reduced-density amorphous InGaZnO4 (ρ = 5.24 g cm⁻³), O atom (neighbours Ga at 1.83 Å (which has 4 O), Zn at 1.88 Å (3 O), Zn at 1.90 Å (3 O); 3.28 Å from the defect) at an O vacancy (charge 0; the missing O was bonded to 1 In and 2 Zn; nearest metals In at 1.7 Å, Zn at 1.7 Å, Zn at 2.9 Å, Ga at 3.1 Å and Ga at 3.3 Å) by HSE06 on r2SCAN geometries (remark: such values missed their lab check; a learned potential made the glass) → ¹⁷O quadrupole coupling constant (C_Q) 5.68 MHz, quadrupolar asymmetry 0.18
amorphous indium gallium oxide with an atomic In:Ga ratio of 1:1, O atom (bonded to 3 In and 1 Ga at 1.93 to 2.55 Å), defect-free, quenched sample 1 by LAK on r2SCAN geometries (remark: such values missed their lab check; a learned potential made the glass) → ¹⁷O quadrupole coupling constant (C_Q) 2.46 MHz
amorphous In-Ga-Zn-O (In:Ga:Zn = 10:1:1), O atom (bonded to 2 In and 1 Zn; 2.84 Å from the defect) at interstitial H (charge -1; as H on metal; nearest metals In at 1.8 Å, In at 1.9 Å, Ga at 3.1 Å, Ga at 3.3 Å and In at 3.3 Å) by r²SCAN (remark: such values missed their lab check; a learned potential made the glass; usually not the lowest form at this charge; includes a lasting rearrangement of the glass) → ¹⁷O quadrupole coupling constant (C_Q) 5.27 MHz, quadrupolar asymmetry 0.07
amorphous In-Zn oxide (In:Zn = 1:3), O atom (bonded to 1 In and 3 Zn; 3.27 Å from the defect) at an O vacancy (charge +2; the missing O was bonded to 3 In and 1 Zn; nearest metals Zn at 1.7 Å, In at 2.6 Å, In at 2.7 Å, In at 2.8 Å and Zn at 3.2 Å) by HSE06 on r2SCAN geometries (remark: such values missed their lab check; a learned potential made the glass; includes a lasting rearrangement of the glass) → ¹⁷O quadrupole coupling constant (C_Q) -2.71 MHz
amorphous In-Ga-Zn-O (In:Ga:Zn = 1:1:2), O atom (bonded to 2 In, 1 Ga and 1 Zn; 3.15 Å from the defect) at an O vacancy (charge +2; the missing O was bonded to 1 In, 1 Ga and 2 Zn; nearest metals Zn at 1.7 Å, In at 2.3 Å, Ga at 2.5 Å, Zn at 3.1 Å and Zn at 3.3 Å) by HSE06 on r2SCAN geometries (remark: such values missed their lab check; a learned potential made the glass; includes a lasting rearrangement of the glass; the sign means little, as η is near 1) → ¹⁷O quadrupole coupling constant (C_Q) -4.24 MHz
amorphous indium zinc oxide with an atomic In:Zn ratio of 1:5, O atom (bonded to 4 Zn; 2.98 Å from the defect) at interstitial H (charge +1; as a hydroxyl; nearest metals Zn at 2.5 Å, Zn at 2.5 Å, Zn at 2.6 Å, Zn at 2.7 Å and Zn at 2.8 Å) by r²SCAN (remark: such values missed their lab check; a learned potential made the glass; includes a lasting rearrangement of the glass; the sign means little, as η is near 1) → ¹⁷O quadrupole coupling constant (C_Q) 1.85 MHz, quadrupolar asymmetry 0.93
amorphous In-Ga-Zn oxide (In:Ga:Zn = 5:1:3), O atom (bonded to 4 In; 3.09 Å from the defect) at interstitial H (charge +1; as a hydroxyl; nearest metals Zn at 2.2 Å, Ga at 2.5 Å, In at 2.7 Å, In at 2.7 Å and In at 2.7 Å) by LAK on r2SCAN geometries (remark: such values missed their lab check; a learned potential made the glass; the structure isn't a minimum in HSE06; the sign means little, as η is near 1) → ¹⁷O quadrupole coupling constant (C_Q) 2.19 MHz
amorphous In-Ga-Zn-O (In:Ga:Zn = 2:1:1), O atom (bonded to 2 In and 1 Ga; 2.82 Å from the defect) at interstitial H (charge +1; as a hydroxyl; nearest metals In at 2.4 Å, In at 2.5 Å, Ga at 2.6 Å, In at 2.8 Å and In at 3.0 Å) by LAK on r2SCAN geometries (remark: such values missed their lab check; a learned potential made the glass) → ¹⁷O quadrupole coupling constant (C_Q) 4.40 MHz
amorphous indium gallium oxide with an atomic In:Ga ratio of 3:1, O atom (bonded to 2 Ga; to 1 In and 2 Ga without the defect; 2.47 Å from the defect) at an O vacancy (charge 0; the missing O was bonded to 1 In and 2 Ga; nearest metals Ga at 2.0 Å, In at 2.0 Å, Ga at 2.7 Å, Ga at 3.2 Å and In at 3.5 Å) by HSE06 on r2SCAN geometries (remark: such values missed their lab check; a learned potential made the glass) → ¹⁷O quadrupole coupling constant (C_Q) -4.81 MHz
amorphous In-Ga-Zn-O (In:Ga:Zn = 1:3:2), O atom (bonded to 3 Ga at 1.85 to 1.96 Å), defect-free, quenched sample 4 by r2SCAN with semicore states (remark: such values missed their lab check; a learned potential made the glass) → ¹⁷O quadrupole coupling constant (C_Q) 5.69 MHz
amorphous In-Ga-Zn-O (In:Ga:Zn = 1:1:4), O atom (bonded to 1 In, 1 Ga and 2 Zn; 3.76 Å from the defect) at an O vacancy (charge +2; the missing O was bonded to 1 Ga and 3 Zn; nearest metals Zn at 2.2 Å, Zn at 2.4 Å, Ga at 2.4 Å, Zn at 2.6 Å and Ga at 3.1 Å) by r²SCAN (remark: such values missed their lab check; a learned potential made the glass) → ¹⁷O quadrupole coupling constant (C_Q) -2.26 MHz, quadrupolar asymmetry 0.87
amorphous In-Ga-Zn-O (In:Ga:Zn = 2:2:1), O atom (bonded to 2 Ga and 1 Zn at 1.80 to 1.96 Å), defect-free, quenched sample 2 by r2SCAN with semicore states (remark: such values missed their lab check; a learned potential made the glass) → ¹⁷O quadrupole coupling constant (C_Q) 5.64 MHz